{"compound": "ScTaCoSi2", "space_group": "C2/m", "system": "at 2 GPa", "method": "AM05", "density of states within about 0.2 eV of the Fermi energy [states/eV per atom]": 0.660}
{"compound": "LaTaO4", "space_group": "No. 88", "system": "under 20 GPa pressure", "method": "HSE06+BSE", "remark": "doubtful", "EB of the lowest-lying direct exciton [eV]": 0.666, "lowest optically allowed excitonic transition energy [eV]": 5.727, "n(589 nm) with excitonic effects": 2.205}
{"compound": "MgGa2SnN4", "space_group": "No. 25", "system": "-3.6% [010] uniaxial strain, lateral dimensions fixed", "method": "DFT (r2SCAN)", "energy difference ΔE with respect to the unstrained lattice [meV per atom]": 16.00, "σ_uniaxial (tensile > 0) [GPa]": -11.28}
{"compound": "CaY2Au2AgIn3", "space_group": "No. 8", "method": "BEEF-vdW", "computed energy band gap [eV]": 0.0}